With r2SCAN on r2SCAN+rVV10 geometries, we obtain for the reaction W-O + HCl → W-Cl + H-O of one molecule with one W-O bond in amorphous WO3 (at one 1.93 Å bond picked as typical, with the attacked W bonded to 6 O, and the leaving O to 2 W at an angle of 109° to the bond) (remark: not checked against measurements; a learned potential made the glass; its cells are open ones, with large voids; the search is unsure in glasses with a metal) a pre-reaction complex (PRC) formation energy from the free gas molecule and the empty glass host of -0.24 eV.
With r2SCAN+rVV10, we obtain for the band of the O-H stretch of weakly hydrogen-bonded OH bonded to Si (the higher in wavenumber of 2 such; 2 modes per cell) at the reacting site before the step O-H* + Mo(NMe2)4 → O-Mo(NMe2)3* + HNMe2 on α-cristobalite SiO2(101) surface with 4.9 single silanol groups per nm² (cell area 1.6 nm²) (remark: such values missed their lab check in r2SCAN+rVV10; rough for a hydrogen-bonded group) an anharmonic frequency (Morse estimate) of 3582 cm⁻¹.
Calculations on a surface Ge atom (bonded to 3 Ge, and to O of the adsorbate; 1.6 Å below the adsorbate-free surface's top heavy atom) beside reacted hexafluoroacetylacetone (enol) (turned into C5H3F6O3 (with OH from the slab, on Ge)) on OH- and H-passivated Ge(100)-2×1 (one of each per dimer, OH lining one side of the row and H the other) (surface coverage 0.78 nm⁻²) with r2SCAN on r2SCAN+rVV10 geometries (remark: other products may be lower) yield a Bader charge on Ge in the ground state of 0.60 e and a Ge Bader charge (core-hole state, incl. hole charge) of 0.38 e.
Calculations on a Mg atom occupying a Zn lattice site complexed with a Si atom occupying a Zn lattice site in zinc oxide (ZnO) (charge +2, Cs symmetry, local vibrational mode: the 2nd highest of 9 found about its light atoms) with HSE06 at r2SCAN's lattice (remark: its lab check passed, but had no case like this; further local modes may be missing) yield a mode frequency (harmonic) of 849 cm⁻¹.
With HSE06-D3(BJ)//r2SCAN+rVV10, we obtain for the reaction O-H* + O-AlCl2* → (O)2AlCl* + HCl (later ligand exchange; following O-H* + AlCl3 → O-AlCl2* + HCl; the grafted Al is bonded to one O and one OH of the surface) on hydroxylated (0001) surface of hexagonal La2O3 with 10.0 OH groups per nm² (1.20 nm² surface cell) (remark: r2SCAN+rVV10 missed its lab check on barriers; the products lie above the transition state; the saddle covers only part of the step) a ΔE‡_overall, largest rise from any state to a subsequent one, desorption step included of 2.34 eV.
Calculations on a near-interface V_Al in a pseudomorphic Al0.5Ga0.5N/GaN(0001) heterostructure (3.5 Å into Al0.5Ga0.5N from interface 2, the N-polarity (000-1) surface of GaN adjoining Al0.5Ga0.5N, 4 N first neighbours) with TASK (remark: one site in one model; shallow levels aren't counted) yield a stable charge state at the VBM of GaN of 0.00 e and a stable charge state for the Fermi level at the GaN conduction band minimum of -3 e.
Calculations on a metal with a share of the trapped electrons at an O vacancy holding one H (charge -1; with two electrons trapped on metals) in amorphous oxide of Ga and Zn in the atomic ratio 1:5 with r2SCAN meta-GGA (remark: such values missed their lab check; a learned potential made the glass; some sites may ionize in a larger cell; some sites aren't minima in HSE06; most sites are probably less stable than at charge +1) yield a zinc-67 quadrupolar coupling magnitude C_Q averaged across 31 sites where the atom is zinc of 23.1 MHz, a ⁶⁷Zn C_Q magnitude (min of 31 Zn sites) of 9.7 MHz, a largest absolute ⁶⁷Zn quadrupole coupling constant C_Q among 31 sites occupied by Zn of 50.8 MHz, a 1σ dispersion in the magnitude of C_Q (e²qQ/h) for ⁶⁷Zn over 31 zinc sites of 11.0 MHz, a size of the quadrupole coupling C_Q of ⁶⁷Zn, mean over the 3 sites where it's bonded to 2 O of 42.1 MHz and a ⁶⁷Zn NQCC magnitude abs(C_Q), averaged over the 6 sites where it is bonded to 2 O and 1 H of 27.1 MHz.
Calculations on an atomic F overlayer on IrAl(110) with mixed Al/Ir termination (fluorine coverage 5.9 nm⁻²) with BEEF-vdW on rescaled rev-vdW-DF2 geometries (remark: the same calculation in rev-vdW-DF2 missed its lab check on pure metals) yield an E_ads per F atom vs. gas-phase HF − ½ H2, negative when exothermic of -0.83 eV.
With HSE06 ΔSCF on r2SCAN+rVV10 geometries, we obtain for a surface In atom (bonded to 5 O, and to F of the adsorbate; 1.4 Å below the adsorbate-free surface's top heavy atom; one of 2 alike) beside the adsorbed product of the step O-H* + WF6 → O-WF5* + HF on hydroxylated bixbyite In2O3(111), with 3.4 bridging OH per nm² (coverage 0.56 per nm²) (remark: its lab check passed, but had no case like this; the product may have lower forms) an In 3d5/2 BE shift from the substrate signal of 0.36 eV.
Calculations on the wet-etch step in which F⁻ breaks the Si-N bond of SiF2-NH in ring SiF2NH(SiH2NH)3, a cluster representing silicon nitride, in water (1 M etchant, 3 more waters treated explicitly, associative channel) with ωB97M-V/C-PCM//B3LYP-D4 (remark: this method missed its lab check; ωB97M-V's Si-N barriers are far below those from measured etch rates) yield an effective activation Gibbs energy at 25 °C (maximum rise above the lowest preceding minimum, reactants and off-path minima included) of 68.9 kJ/mol and a base-10 logarithm of the per-bond Eyring rate in s⁻¹ at 25 °C and an etchant concentration of 1 mol L⁻¹ of 0.7.
Calculations on a Si dangling bond (backed by three Si) near the interface of SiO2 on Si(001) (0.7 Å into the Si from interface 2, total charge +1, reaction: Si-H → bare Si + H on a nearby anion) with HSE06 hybrid DFT (remark: one path at one site in one model; this method missed its lab check) yield a reverse energy barrier of 0.41 eV.
Calculations on interstitial Co in rutile germanium dioxide (space group P42/mnm, no. 136) with DD-RSH-CAM (remark: a lower state may be missing; this method missed its lab check on levels) yield a photoluminescence linewidth at 300 K for recombination of a valence-band hole with the defect in charge state +1 of 0.91 eV.
Calculations on an O atom (bonded to 2 In, 1 Ga and 1 Zn at 1.87 to 2.23 Å) in amorphous 2:3:1 indium-gallium-zinc oxide (pristine, quenched model 8) with HSE06 on r2SCAN geometries (remark: such values missed their lab check; a learned potential made the glass) yield a ¹⁷O quadrupolar coupling constant C_Q of 2.91 MHz.
With r2SCAN ΔSCF, we obtain for an Al atom (bonded to 1 N at 2.07 Å and 5 Ti at 2.65 to 3.00 Å; bonded to the added N; in the electrode's outer plane) at interstitial N (0.3 Å outside the electrode's outer plane) in a stack of amorphous HfO2 film with Ti3AlC(001) top and bottom electrodes (remark: atoms' shifts narrowly missed their lab check; one small model of the interface; the stack's own moments are left out; the frozen core made Al's shifts 12% off in test molecules) an E_B(Al 2p) − mean E_B(Al 2p, defect-free electrode interior) of 0.10 eV.
With B2GP-PLYP-D3(BJ)//ωB97X-D3(BJ), we obtain for the gas-phase dissociative ionization e⁻ + Sn(NMe2)4 → Sn(NMe2)3 + NMe2⁺ (rearranged) + 2 e⁻ (remark: not checked against measurements) a 0 K thermochemical threshold energy of 8.13 eV.
Calculations on the reaction Ir(EtCp)(CO)2* → Ir(EtCp)(CO)* + CO* on Ir(111) precovered with 5.6 NH per nm² (1.61 nm² cell) with rev-vdW-DF2 (remark: this method missed its lab check on clean surfaces' barriers; the layer has a lower arrangement that the search missed; the barrier may be too high, as the path starts above the reactants' lowest state; the layer rearranges into a higher form than its reference, and a lower one may exist; the search may have missed a lower arrangement of the layer) yield an E_TS − E(gas-phase reactant) of -1.61 eV.
With r2SCAN meta-GGA, we obtain for a Ga atom (bonded to 4 O; 3.85 Å from the defect) at an O vacancy with one H 2.3 Å away (charge +1; as H on metal; the missing O was bonded to 1 In, 1 Ga and 1 Zn; the metals nearest to the vacant site are In at 2.1 Å, Zn at 2.4 Å, Ga at 3.3 Å, In at 3.5 Å and Zn at 3.7 Å) in a-InGaZnO4 (low density, 5.24 g/cc) (remark: not checked against measurements; a learned potential made the glass; includes a lasting rearrangement of the glass; without the cell's charged background, about 0.2 eV higher per unit of positive charge; with the core hole its sign may differ) an initial-state gallium 1s core-electron binding energy minus its mean value in the film without defects of 0.22 eV and an initial-state gallium 1s core-electron binding energy minus that of the same atom without the defect of 0.10 eV.
Calculations on polar orthorhombic (Pca21) ZrO2 with Ca on 6.25% of the cation sites and W on 6.25% of the cation sites (stress-free, one quasi-random Zr28Ca2W2O64 cell, uniform polarization reversal through the tetragonal structure) with r2SCAN+rVV10 (remark: not checked against measurements) yield a barrier height for polarization switching of 22.1 meV per formula unit, an end-point energy difference of the switching path (final minus initial) at fixed dopant arrangement of -8.4 meV per formula unit and a spontaneous polarisation along c, taken as half the switched charge of 52.5 μC/cm².
Calculations on the reaction Co(CO)3(NO) → Co(CO)2(NO)* + CO (neutral ligand's displacement) on hydroxylated monoclinic HfO2(-111), with 2.3 terminal OH and 2.3 bridging OH per nm² (1.31 nm² cell) with r2SCAN+rVV10 (remark: not checked against measurements) yield a ΔE_rxn from the separated reactants to the separated products of 0.31 eV, a product-complex energy relative to the separated reactants (products adsorbed, not yet desorbed) of -0.04 eV and an energy of desorption of the gaseous product of 0.35 eV.
Calculations on volume diffusion of Y in fcc Rh with DFT (PBEsol) (remark: the same calculation in r2SCAN missed its lab check) yield a substitutional yttrium energy relative to the most stable yttrium state there of 0.00 eV and an energy of the Y–vacancy pair on the Rh lattice sites above the Y ground-state configuration there of 1.53 eV.
Calculations on Pca2₁ ZrO2 with Ba on 3.12% and Mo on 3.12% of the cation sites (stress-free, single Zr30BaMoO64 special quasirandom structure, collective polarization reversal through the Pbcm intermediate with oxygen crossing the cation planes) with r2SCAN+rVV10 (remark: this method missed its lab check; real films switch at far lower fields) yield a forward intrinsic coercive field (maximum-slope estimate from the switching path) of 13.1 MV/cm and a theoretical intrinsic coercivity from the steepest slope of the polarization-reversal path, backward of 14.3 MV/cm.
With PBEsol with a finer k-mesh on r2SCAN+rVV10 geometries, we obtain for a shorted metal-ferroelectric-metal structure of Pca2_1 HfO2(111) with Ru(0001) as top and bottom electrodes (6 cation planes thick, hcp Ru strained to fit the film, abrupt single-domain model, polarization counted from cubic fluorite, with 1 O removed for each outermost cation at its top interface, polarized away from the top interface) (remark: not checked against measurements; includes any change in the interface's reconstruction) an uncorrected energy cost of removing oxygen from the stoichiometric interface, with O2 at 0 K as reference of 3.88 eV per O removed.
Calculations on the SiCl4* → SiCl3* + Cl* step on TaSi2(10-12) with Si termination and 7.9 Cl per nm² preadsorbed (surface cell area 1.53 nm²) with optB88-vdW//rev-vdW-DF2 (remark: the same calculation in rev-vdW-DF2 missed its lab check on clean surfaces' barriers; the surface itself rearranges; the layer rearranges into a lower form than its reference; the layer has a lower arrangement that the search missed; the barrier may be too high, as the path starts above the reactants' lowest state; counts from the reactant's rearranged layer; the top may be too high, as its layer is in a higher form than the reactant's; may include a further rebuilding of the surface; DFT didn't follow the whole path) yield a reaction barrier measured from the adsorbed reactant of 2.18 eV.
Calculations on [TaO(C2HO4)(C2O4)(H2O)2] = [Ta(C2O4)2(OH)2(H2O)]⁻ + H⁺ in aqueous solution (ligand, in any protonation state: oxalate) with r2SCAN-D4/SMD//B3LYP-D4 with 12 explicit outer waters (remark: the same calculation in ωB97M-V/SMD missed its lab check; the method's mean absolute error on like measurements is 2.6 log units) yield a pKa value at 25 °C of -2.1.
Calculations on carbon at the coincidence-lattice interface of rhodium (111) with the (0001) face of β-phase Si3N4 (most favorable segregation site, 1 solute per 1.56 nm², supercell with 25:3 surface cells, rotation angle 30°, in-plane strains in Si3N4 of 2% and 2%) with r2SCAN meta-GGA (remark: an idealized interface, with no sites tried inside the Si3N4) yield a Hirshfeld magnetic moment of the C solute of 0.00 Bohr magnetons.
Calculations on randomly distributed O interstitials in trimolybdenum silicide (Mo3Si) (space group Pm-3n, no. 223) (3.1 defects per 100 lattice sites) with DFT (PBEsol) (remark: the interstitials may not be on their most stable site) yield a mass per unit volume of 9.07 g/cm³ and a relative volume difference from the pristine crystal with the same number of sites (uncertain by 0.5 percentage points or more) of 2.1 %.
With rev-vdW-DF2, we obtain for H2O2* → 2 OH* on Mo(110) with 2.3 EtCp/nm² preadsorbed (surface cell area 1.75 nm²) (remark: this method missed its lab check on clean surfaces' barriers; an adsorbed state may be short-lived; no saddle, as the path falls straight to the products; the top lies below the separated reactants or products) a maximum energy along the proposed reaction path, relative to the adsorbed reactant of -0.01 eV.
Calculations on substitutional Ir in silicon (Si) (total magnetic moment 0 μB for q = +1 and 1 μB for q = 0) with HSE06 hybrid DFT (remark: such energies were too low in their lab check) yield a vertical optical emission energy, conduction band to defect, charge +1 before capture of 0.39 eV, an E_opt (vertical), electron photoionization to the conduction band from charge 0 of 0.69 eV, an E_em for hole capture at q = 0 (vertical, if radiative) of 0.45 eV and an E_abs for hole photoemission to the valence band from q = +1 (vertical) of 0.75 eV.
Calculations on the Zr-S pair (Zr on Cu's site and S on Cu's site) in Cu (space group Fm-3m) (108-site supercell) with RPBE on rescaled r2SCAN geometries (remark: not checked against measurements; only an order of magnitude, with no vibrational entropy) yield a log₁₀ K_eq for the pairing reaction X + Y ⇌ XY at 100 °C (dilute limit, concentrations normalized per host atom) of 7.4 and a log₁₀ K_eq for the pairing reaction X + Y ⇌ XY at 400 °C (dilute limit, concentrations normalized per host atom) of 4.6.
Calculations on one Cs atom on free-standing monolayer 1T-HfSe2 with two Se vacancies, one in each face and as close as they can be (where it lands) with r2SCAN+rVV10 (remark: this method missed its lab check) yield a d_⊥ from the sheet mid-plane of 3.55 angstrom.
With rev-vdW-DF2, we obtain for SiH3CH3 on CH3-covered C54 TiSi2(111) (Si-terminated, initially 10.3 CH3/nm²) (surface cell area 1.36 nm²) (remark: this method missed its lab check on clean surfaces; the surface itself rearranges; the layer rearranges into a lower form than its reference; the layer has a lower arrangement that the search missed; may include a further rebuilding of the surface; it binds differently on the clean surface) an adsorption energy relative to that on the clean surface (positive = destabilized) of 0.18 eV.
With rev-vdW-DF2, we obtain for the band of the umbrella of CH3 bonded to O (one mode per cell) at the reacting site after the step MeOH → OMe* + H* (MeOH dissociates at a bond to H) on Ru(0001), with a quarter layer of O in hcp hollows (2×2) (1.0 nm² cell) (remark: such values missed their lab check in r2SCAN+rVV10; the product may have lower forms) a harmonic normal-mode frequency of 1391 cm⁻¹.